Compound, Case, Theory, Remark, Result
the gas-phase reaction GaMe2(OiPr) + HF → GaMeF(OiPr) + CH4, -, ωB97M-V//PBE0-D3(BJ), not checked against measurements; the barrier from the reactants' complex may be much higher, "HTS − ΣH(separated reactants) at 298 K, one step 31.3 kJ mol⁻¹; Δ‡G (one step, 298 K, 1 bar, from separated reactants) 76 kJ mol⁻¹; Δ‡G (one step, 500 K, 1 bar, from separated reactants) 106 kJ mol⁻¹; Δ‡G (one step, 700 K, 1 bar, from separated reactants) 136 kJ mol⁻¹"
amorphous InGaZnO4, "O atom (bonded to 2 In, 1 Ga and 1 Zn; 3.08 Å from the defect) at interstitial H (charge +1; as a hydroxyl; nearest metals In at 2.4 Å, Zn at 2.5 Å, Zn at 2.6 Å, In at 2.6 Å and Ga at 2.7 Å)", DFT (r2SCAN), "not checked against measurements; a learned potential made the glass; without the cell's charged background, about 0.2 eV higher per unit of positive charge; with the core hole its sign may differ", "initial-state O 1s core-level binding energy shift relative to the O average in the defect-free film 0.38 eV; initial-state contribution to the O 1s binding energy shift, referenced to the same atom with no defect present 0.09 eV"
CH3C(CH2)NH2 adsorbed on Al-terminated θ-CuAl2(001), -, rev-vdW-DF2, -, adsorption-induced change in zero-point energy 0.04 eV; q_ads (Bader) -1.48 e; ΔΦ_ads at an area of 1.46 nm² per adsorbate -0.43 eV; highest unscaled harmonic adsorbate frequency ω_max 3328 cm⁻¹
SiO2 on Si3N4, N atom (bonded to 3 Si at 1.73 to 1.79 Å; 4.9 Å from the defect's centre; 3.1 Å into the amorphous Si3N4 from the interface) at an O vacancy (charge 0; 0.4 Å into the amorphous Si3N4 from the interface) in a stack, HSE06 ΔSCF, atoms' shifts narrowly missed their lab check; one small model of the interface, N 1s BE shift vs. the same atom without the defect -0.03 eV